First-principles data

Calculations on Pd on C's site in C [Fd-3m] (charge +1, spin 1/2, about C3v symmetry, nucleus: C with 4 C at 1.54 to 1.57 Å, 2.55 Å from the atom with the most spin, mean of 6 alike) with HSE06 yield an isotropic ¹³C hyperfine coupling constant of 6.28 MHz, a dipolar part of the ¹³C hyperfine interaction, (A∥ − A_iso)/2 of 1.32 MHz, a Voronoi spin population of the atom of 0.009 electrons, a s contribution to the site's PAW-sphere spin magnetisation of 0.001 electrons and a site-projected net spin of p character (PAW sphere) of 0.006 electrons.
With DD-PBE0 on HSE06 geometries, we obtain for C on Si's site next to interstitial H in 3C-SiC [F-43m] (3C polytype, charge 0, spin 1/2, about C3v symmetry, nucleus: C with 3 C at 1.57 Å and 1 H at 1.65 Å, part of the defect and with the most spin) an isotropic ¹³C hyperfine coupling constant of 71.3 MHz, a dipolar part of the ¹³C hyperfine interaction, (A∥ − A_iso)/2 of 47.4 MHz and a Voronoi spin population of the atom of 0.405 electrons.